At the DFT (PBE) level, a Fe substitutional on Mo (Fe_Mo) (site 3 of 3) in WMo3S8 in Pmm2 (1 in 6) shows a net spin moment of the cell of 2 μB and a largest spin moment on one atom of 1.899 μB.

According to DFT (PBEsol), a neutral Zn vacancy defect (Vac_Zn) in ScZnAlO4 in R3m (28-atom cell) has a net spin moment of the cell of 2 μB and a largest spin moment on one atom of 0.381 μB.

According to PW91, a N substitutional on O (N_O) (next to 2 Hf) in HfZrO4 in P-4m2 (under -1% of biaxial strain in the (001) plane, 25% N) (remark: doubtful: the moment doesn't fit the electron count, so bands are partly filled on this k-mesh) has a net spin moment of the cell of 0.685 μB and a largest spin moment on one atom of 0.465 μB.

According to hybrid DFT (HSE06), neutral Mo on the Te site (Mo_Te) (site 5 of 7) in Mo4SeTe7 in P3m1 (36-atom cell) (remark: doubtful) has a net spin moment of the cell of 0.500 μB and a largest spin moment on one atom of 0.236 μB.

At the DFT (PBE) level, a neutral Cd vacancy defect (Vac_Cd) (site 4 of 4) in MgCd4STe4 in Cm (30-atom cell) (remark: doubtful) shows a net spin moment of the cell of 0.341 μB and a largest spin moment on one atom of 0.060 μB.

According to DFT (LDA), a Zn substitutional on Pt (Zn_Pt) in L12 NiPt3 in Pm-3m (16.7% Zn) (remark: doubtful) has a net spin moment of the cell of 1.73 μB.

According to DFT (PBEsol), a neutral Ga vacancy (site 4 of 5) in Ga5Al3As8 in P3m1 (48-atom cell) (remark: doubtful) has a net spin moment of the cell of 0.918 μB.

According to DFT (LDA), a neutral Al vacancy in AlSb in P3m1 (under +0.8% of biaxial strain in the (0001) plane, 36-atom cell) (remark: doubtful) has a net spin moment of the cell of 0.479 μB and a largest spin moment on one atom of 0.072 μB.

At the DFT (LDA) level, an In substitutional on Zn (In_Zn) in ZnZrO3 in R3c (1 in 8) (remark: doubtful) shows a net spin moment of the cell of 0.481 μB and a largest spin moment on one atom of 0.169 μB.

At the PBE+D3(BJ) level, a neutral Cl vacancy defect (Vac_Cl) in HfNCl in Pmmn (24-atom cell) shows a net spin moment of the cell of 1 μB and a largest spin moment on one atom of 0.159 μB.

According to PBE+U, a neutral O vacancy (5-fold site) in Ba2CoO4 in Pnma (28-atom cell) (remark: not the ground state) has a net spin moment of the cell of 18 μB and a largest spin moment on one atom of 3.126 μB.

At the LAK level, a neutral Al vacancy defect (Vac_Al) (site 1 of 2) in InGaAl2O6 in R3 (40-atom cell) shows a net spin moment of the cell of 3 μB and a largest spin moment on one atom of 0.469 μB.

According to DFT (PBE), a neutral Si vacancy defect (Vac_Si) in alpha-cristobalite SiO2 in P4_12_12 (24-atom cell) has a net spin moment of the cell of 4 μB and a largest spin moment on one atom of 0.937 μB.

At the LAK level, the neutral Sb self-interstitial (Sb_i) in In2Al3As4Sb in Cm (30-atom cell) shows a net spin moment of the cell of 1 μB and a largest spin moment on one atom of 0.228 μB.

At the DFT (LDA) level, a neutral Hf vacancy defect (Vac_Hf) (site 1 of 3) in Hf3ZrSe8 in P2/m (24-atom cell) (remark: doubtful) shows a net spin moment of the cell of 0.000 μB.

At the DFT (r2SCAN) level, Bi substituting for Ni in MnNiF4 in Cmmm (1 in 4) shows a net spin moment of the cell of 15 μB and a largest spin moment on one atom of 4.204 μB.